compound; space group; case; method; result; expt.
InGaAlSb3; Pm; Pb substituting for Al (site 2 of 2), 1 in 4; DFT (r2SCAN); "lattice constant a 7.799 Å; unit cell dimension b 4.508 Å; c-axis lattice parameter 10.96 Å; average distance from the dopant site to its 4 nearest neighbors 2.944 Å; relative change in volume per atom 3.241 %"; -
Pb₆S₂Se₃Te; P3m1, no. 156; -; DFT (r2SCAN); "lattice constant a 4.362 Å; c-axis lattice parameter 21.37 Å"; -
SrSn₃; R-3m, no. 166; -; DFT (PBEsol); "lattice constant a 6.861 Å; c-axis lattice parameter 32.88 Å"; a = 6.94, c = 33.01 Å (Mg3In type)
NbRh2Al3; -; (110) film, about 8 Å thick (on the ordered crystal's own axes); DFT (PBEsol); "lattice constant a 4.156 Å; unit cell dimension b 9.874 Å; mean nearest-neighbour distance 2.552 Å; thickness excluding van der Waals radii 6.470 Å"; -
CoPd₃; P4/mmm, no. 123; Ag_Pd center (next to 12 Pd), sublattice concentration 1/24; DFT (PBEsol); "lattice constant a 2.701 Å; c-axis lattice parameter 7.519 Å; average distance from the dopant site to its 12 nearest neighbors 2.768 Å; relative change in volume per atom 0.447 %"; -
BaMgSiS4; P21/m; Rb substituting for Ba, 1 in 4; DFT (r2SCAN); "lattice constant a 6.103 Å; unit cell dimension b 6.737 Å; c-axis lattice parameter 8.612 Å; average distance from the dopant site to its 13 nearest neighbors 3.608 Å; relative change in volume per atom 2.308 %"; -
zinc thioindate (ZnIn₂S₄); Cm, no. 8; -; rev-vdW-DF2; "lattice constant a 6.751 Å; unit cell dimension b 3.898 Å; c-axis lattice parameter 12.51 Å; theoretical density 4.342 g cm⁻³; mean nearest-neighbour distance 2.459 Å; mean separation ⟨d⟩ between sulfur and its 3 closest neighbors 2.508 Å"; ZnIn2S4 ((III)a layered polytype, R3m): density = 4.38 g/cm³
Li₈Pb₃; C2/m, no. 12; Ge_Pb center (14-fold site), sublattice concentration 1/9; DFT (r2SCAN); "lattice constant a 8.168 Å; unit cell dimension b 4.701 Å; c-axis lattice parameter 10.93 Å; average distance from the dopant site to its 14 nearest neighbors 3.021 Å; relative change in volume per atom -2.306 %"; -